Task: estimate the optB88-vdW//rev-vdW-DF2 result for the surface step SiCH3* → CH3* + Si* on the Ni termination of δ-Ni2Si(100) (cell axes b < a < c) covered beforehand with 2.9 PF3 per nm² (1.05 nm² cell) (remark: not checked against measurements).
Answer: energy change of the surface reaction, each species adsorbed on its own 0.42 eV

Q: What does LAK on r²SCAN geometries give for a Zn atom (bonded to 5 O; to 4 O without the defect; 2.42 Å from the defect) at interstitial H (charge +1; as a hydroxyl; nearest metals Zn at 2.4 Å, In at 2.6 Å, In at 2.8 Å, In at 2.8 Å and In at 3.4 Å) in amorphous ternary oxide containing indium and zinc in a mole ratio of 2 to 1 (remark: such values missed their lab check; a learned potential made the glass; includes a lasting rearrangement of the glass)?
A: The nuclear quadrupole coupling constant C_Q of ⁶⁷Zn is 18.9 MHz.